First-principles data

We ran optB86b-vdW on AlGaPSb (P3m1, no. 156) and found that its calculated band gap is 0.2 eV.